First-principles data

the reaction Ni(tmeda)Cl2* + Al* → Ni(tmeda)Cl* + AlCl* on Al-terminated NiAl(100), tmeda: tetramethylethylenediamine / rev-vdW-DF2 (remark: the barrier may be too low, as DFT didn't follow the whole path; the barrier may be far too high, as the path may not begin at the reactant's lowest pose) / stretched Ni-Cl bond length in the TS geometry (bond breaking): 4.18 Å / dTS(Cl-Al), forming bond: 3.24 Å / abs(ν_imag) at the TS, rigid slab: 28 1/cm / Bader charge on the adsorbate in the transition state (net): -2.43 e / ZPE correction to the forward barrier: -0.05 eV